First-principles data

At the r2SCAN and r2SCAN+rVV10 level, monoclinic In$_{2}$Ag$_{2}$TeSe$_{3}$ (C2) shows an electronic permittivity of 8.81, an ionic permittivity of 2.86, a refractive index of 2.97, a birefringence of 0.057, a reflectance below the gap of 0.246 and an electronic polarisability of 40.0 Å³ per formula unit.
At the r2SCAN level, AgAs3O8 (C2/m) shows an electronic permittivity of 3.64, an ionic permittivity of 6.62, a refractive index of 1.91, a birefringence of 0.162, a reflectance below the gap of 0.097 and an electronic polarisability of 17.7 Å³ per formula unit.